First-principles data

Compound  Symmetry  System  Method  Remark  Surface formation energy [J m-2]
Ti2Al3 intermetallic  I4/mmm  (100) slab, film thickness 4.2 Å  PBEsol  -  1.73
(010)-oriented Cd4Se2Te3Zn surface  Imm2  film thickness 4.4 Å  BEEF-vdW  doubtful: it includes the strain energy of another functional's geometry  0.23
Mg2HfZn3 intermetallic  P4/mmm  (110) slab, film thickness 8.9 Å  mBEEF  doubtful: it includes the strain energy of another functional's geometry  1.13
FeRhNi2 intermetallic  I4/mmm  (100) slab, film thickness 5.3 Å  HSE12s  doubtful: it includes the strain energy of another functional's geometry  1.58